When negative charge carriers (e⁻) in normal spinel lithium tetrachlorozincate is calculated with r²SCAN with spin–orbit coupling, the highest power factor over relaxation time (300 K) is 3.7 ×10¹⁰ W/(m K² s), the highest power factor over relaxation time (600 K) is 13 ×10¹⁰ W/(m K² s) and the highest power factor over relaxation time (900 K) is 24 ×10¹⁰ W/(m K² s). We ran r²SCAN with spin–orbit coupling on mobile holes (h⁺) in Ba(SCN)Cl (space group P2₁/m) and found that its highest power factor over relaxation time (300 K) is 15 ×10¹⁰ W/(m K² s), its highest power factor over relaxation time (600 K) is 28 ×10¹⁰ W/(m K² s) and its highest power factor over relaxation time (900 K) is 32 ×10¹⁰ W/(m K² s).